First-principles data

Task: estimate the DFT-r2SCAN result for NiNb4 [Fmmm].
Answer: minimum Nb–Ni interatomic distance 2.59 Å and nearest-neighbour spacing d(Nb–Nb) 2.75 Å

Q: What does DFT-r2SCAN give for Co12In4C3 [P4/mmm]?
A: The minimum Co–C interatomic distance is 1.87 Å, the nearest-neighbour spacing d(Co–Co) is 2.60 Å and the minimum Co–In interatomic distance is 2.66 Å.

Q: What does DFT-r2SCAN give for Ag4S2F [Cmcm]?
A: The minimum Ag–S interatomic distance is 2.48 Å and the minimum Ag–F interatomic distance is 2.51 Å.

Task: estimate the DFT-r2SCAN result for PuNaO4 [P21/c].
Answer: minimum Pu–O interatomic distance 1.81 Å and minimum Na–O interatomic distance 2.36 Å

Q: What does r2SCAN+rVV10 give for C30H30N2O16Tm2 [P-1]?
A: The minimum H–O interatomic distance is 0.98 Å, the minimum H–C interatomic distance is 1.08 Å, the minimum C–O interatomic distance is 1.25 Å, the minimum N–C interatomic distance is 1.32 Å, the nearest-neighbour spacing d(C–C) is 1.38 Å and the minimum Tm–O interatomic distance is 2.27 Å.

Q: What does DFT-r2SCAN give for Co2Ni3Te8 [C2/m]?
A: The minimum Co–Te interatomic distance is 2.54 Å and the minimum Ni–Te interatomic distance is 2.55 Å.

Q: What does r2SCAN+rVV10 give for YTlCl4 [C2/c]?
A: The minimum Y–Cl interatomic distance is 2.56 Å and the minimum Tl–Cl interatomic distance is 3.11 Å.

Q: What does DFT-r2SCAN give for Ba2Pt3InGa4 [P-4m2]?
A: The minimum Pt–Ga interatomic distance is 2.59 Å, the minimum In–Ga interatomic distance is 2.72 Å and the minimum Ba–Ga interatomic distance is 3.42 Å.